First-principles data

Formula, Space group, Case, Method, Remark, Result
Ca3Si2C2, Cmcm, -, hybrid DFT (HSE06), -, calculated electronic band gap 0.0 eV
K6Mg3As4S14, I213, -, hybrid DFT (HSE06), -, magnetization M 0.0 μB/atom
C5LiO2Ti6, R-3m, (0001) surface plane, DFT (r2SCAN), -, surface formation energy 1.0 J/m2
BBeZr, P6_3/mmc, -, DFT (r2SCAN), -, shear modulus μ 158 GPa; elastic modulus 365 GPa
Os2P2Th, P3_221, -, hybrid DFT (HSE06), -, calculated electronic band gap 0.7 eV
BeCs4Sn2Te8Zn, P4_2/nnm, -, r2SCAN+rVV10, -, magnetization M 0.0 μB/atom
BeCa2F4H2, I-42m, (102) surface plane, r2SCAN+rVV10, perhaps lowered by a distortion, surface formation energy 0.8 J/m2
LiPtS2Sb, Pca2_1, -, r2SCAN+rVV10, -, heat of formation -0.7 eV atom⁻¹